originally bare ZrN(100) in which 9.5 N per nm² were replaced by 2 O apiece, surface unit cell of 0.84 nm² by r²SCAN+rVV10 (remark: a rebuilt layer, which a real surface needn't reach; from a provisional projection; the slab may be too thin) → average O–Zr ICOHP of added O bonded to 2 Zr -6.39 eV, ICOBI bond index of the O–Zr bonds, averaged over added O with Zr coordination number 2 0.91